{"formula": "Ta3Pd", "sg": "Pm-3n", "xc": "DFT-LDA", "atomic volume [Å³ per atom]": 16.5}
{"formula": "Bi2Sb2S3Te3", "sg": "R-3m", "case": "+2.25% shear deformation between [1-100] and [0001]", "xc": "PET-MAD-S 1.6+D3(BJ) (machine-learned potential)", "E_strain [meV atom⁻¹]": 0.953, "tangential stress [GPa]": 0.452}